Simulation summary

| compound | space group | case | functional | remark | result |
|---|---|---|---|---|---|
| amorphous Al2O3 on β-Ga2O3(-201) | - | O atom (bonded to 3 Ga at 1.86 to 2.05 Å; 2.1 Å from the defect's centre; 1.6 Å into the β-Ga2O3 from the interface) at an O vacancy (charge +2; 3.1 Å into the β-Ga2O3 from the interface) in a stack | HSE06 ΔSCF | atoms' shifts narrowly missed their lab check; one small model of the interface; the glass has partly ordered | core-level O 1s binding-energy shift (relative to the mean line inside the β-Ga2O3 without the defect) 0.75 eV |
| 4H-SiC | - | B$_{\mathrm{Si}}$-Sc$_{\mathrm{Si}}$ pair, 4H polytype, 0 charge state, C1 symmetry | DFT (r2SCAN) | - | mean distance from B to 2 C neighbours (for the defect's B) 1.641 Å; net spin moment 0 μB |
| Si(100)-(2×1):Cl with one Cl per dimer atom | - | etch step (*Si)2(*SiCl)CCl + Cl2(g) → (*Si)2CCl2 + *SiCl2 (Cl2 breaking the C-Si dimer bond; C in place of the reacting Si atom), cell area 1.18 nm² | HSE06-D3(BJ)//r²SCAN+rVV10 | its k-points omit Γ, so the gap may be too wide | theoretical gap of the thin slab with its surface states (before the step) 1.91 eV; highest occupied level of the slab (before the step, relative to vacuum) -6.53 eV; lowest unoccupied level of the slab (before the step, relative to vacuum) -4.62 eV; theoretical gap of the thin slab with its surface states (after the step, with any gaseous product gone) 1.97 eV; highest occupied level of the slab (after the step, with any gaseous product gone, relative to vacuum) -6.53 eV; lowest unoccupied level of the slab (after the step, with any gaseous product gone, relative to vacuum) -4.56 eV |
| HfSiO4 | I41/amd | B on Si's site next to P on Si's site, charge 0, Cs symmetry, local vibrational mode: the 5th highest of 6, in a phonon gap | DFT (r2SCAN) | its lab check passed, but had no case like this | harmonic wavenumber 781 cm-1; harmonic wavenumber (¹⁰B in place of ¹¹B at the defect's B) 808 cm-1; harmonic wavenumber (¹⁸O in place of ¹⁶O at an O 1.51 Å from the defect's B) 778 cm-1 |
| baddeleyite-type HfO$_2$ | - | S$_{\mathrm{O}}$-Sn$_{\mathrm{Hf}}$ pair, charge -2, on the O site with 3 Hf at 2.04 to 2.14 Å, atom: Hf with 6 O at 2.08 to 2.29 Å and 1 S at 2.38 Å, 2.4 Å from the defect | HSE06 ΔSCF on r²SCAN geometries | such values missed their lab check, which had only other elements; the frozen core may make Hf's shifts 10 to 20% too large | core-level Hf 4f binding-energy shift (relative to the perfect crystal) -0.78 eV |
| first intermediate in the aqueous cleavage of the Si-Si bond of Si(SiH3)(OH)2-SiH3 (a cluster model of silicon) by water | - | 6 further explicit waters, in pure water, associative path; at this point: adduct | B3LYP-D4/C-PCM | - | Si-Si distance (bond to the leaving group) 2.450 Å |
| amorphous SiO$_2$ with an orthorhombic Hf$_{0.5}$Zr$_{0.5}$O$_2$(100) overlayer | - | Si atom (bonded to 2 O at 1.65 to 1.74 Å, 1 Hf at 2.60 Å and 1 Zr at 2.76 Å; 1.0 Å from the defect's centre; 0.1 Å into the amorphous SiO2 from the interface) at an O vacancy (charge -2; 0.4 Å into the orthorhombic Hf0.5Zr0.5O2 from the interface) in a stack | HSE06 ΔSCF | atoms' shifts narrowly missed their lab check; one small model of the interface; the alloy is an ordered stand-in; the frozen core made Si's shifts 12% too large in test molecules | core-level Si 2p binding-energy shift (relative to the mean line inside the amorphous SiO2 without the defect) -4.24 eV |
| Ga3≡N• dangling bond near the Al$_2$SiO$_5$/GaN(0001) interface | - | 1.1 Å into the GaN from interface 2, the N face, (000-1), of GaN against Al2SiO5, total charge 0, reaction: N• + H2 → N-H + H | RPBE | one path at one site in one model; not checked against measurements | reaction energy from separated reactants to separated products 0.02 eV |
| one magnesium atom incorporated on the nickel sublattice of NiSi at 5.0 Å below the Ni/Si-terminated (010) face | - | unit cell with b < a < c | r²SCAN+rVV10 on rescaled rev-vdW-DF2 geometries | the same calculation in rev-vdW-DF2 missed its lab check on pure metals | substitution energy (Mg taken from solid Mg, Ni returned to ferromagnetic solid Ni) 2.71 eV |
| Al(CH$_3$)$_2$(a) → Al(CH$_3$)(a) + CH$_3$(a) on the cobalt (0001) surface | - | - | optB88-vdW//rev-vdW-DF2 | the same calculation in rev-vdW-DF2 missed its lab check | activation barrier from the adsorbed reactant 0.06 eV |
| silicon oxidation by aqueous H$_2$O$_2$ in the cluster approximation (Si-Si bond of Si(SiH$_3$)F$_2$-SiH$_3$) | - | 2 additional explicit water molecules, 1 M etchant, stepwise oxidation | PBE0-D3(BJ)/SMD//B3LYP-D4 | this method missed its lab check; in ωB97M-V/SMD it lies below a neighboring minimum, so is no barrier from that side | Gibbs energy of the first transition state relative to the separated reactants (Si-O forms and H transfer, 25 °C) 37.4 kJ/mol |
| sublimation 1/2 Mn2(C7H12N3)2(C5H5)2(s) → MnC12H17N3(g) (C7H12N3 has SMILES C1CN=C2[N-]CCCN2C1) | - | P$\bar{1}$ molecular crystal with 1 formula unit in the primitive unit cell | r²SCAN+rVV10//rev-vdW-DF2 | the same calculation in rev-vdW-DF2 missed its lab check on differences between like compounds; the crystal's bond lengths may be wrong, to judge by measurements | static sublimation energy (no vibrations) 172.0 kJ/mol; sublimation enthalpy at 298 K 166.5 kJ/mol |
| reaction Ir(acac)(CO)2* + O* → Ir(CH3C(O)CHC(CH2)O)(CO)2* + OH* on Ir(100) | - | acac: acetylacetonate | harmonic transition-state theory on r²SCAN+rVV10//rev-vdW-DF2 | the same calculation in rev-vdW-DF2 missed its lab check on barriers; no saddle was found on the path | log10 of the forward rate constant in s⁻¹ (200 °C, per site at unit coverages) 5.1; log10 of the forward rate constant in s⁻¹ (300 °C, per site at unit coverages) 6.4; log10 of the forward rate constant in s⁻¹ (400 °C, per site at unit coverages) 7.3; log10 of the backward rate constant in s⁻¹ (300 °C, per site at unit coverages) -2.9 |
| transition structure of aqueous-phase Ga-N bond cleavage in GaCl$_2$(H$_2$O)-NHGa(OH)$_2$(H$_2$O), a cluster representing GaN, by OH⁻ | - | 3 further explicit waters, etchant at 1 mol/L, hydrolysis; at this point: Ga-N breaks | ωB97M-V/SMD//B3LYP-D4 | - | Ga-N Wiberg bond order (bond to the leaving group) 0.12; intrinsic atomic orbital charge on the central Ga 1.03 e; intrinsic atomic orbital charge on the leaving N -0.99 e |
| Ga_i in amorphous La$_2$O$_3$ | - | charge: +3, configurational average over supercells | DFT (r2SCAN) | not checked against measurements; a learned potential made the glass | barrier to migrate 10 Å from its lowest site 3.27 eV |
| interstitial C near the interface of SiO2 on the polar faces of 4H-SiC (model 3) | - | 1.3 Å into the amorphous SiO2 from interface 1, the Si face, (0001), of 4H-SiC against SiO2, bonded to 1 O + 1 Si at charge +2, bonded to 1 O + 2 Si at charge -2 | HISS | one site in one model; shallow levels aren't counted; includes a wider rearrangement of the stack | stable charge with the Fermi level at the VBM of 4H-SiC 2 e; stable charge with the Fermi level at the CBM of 4H-SiC -1 e |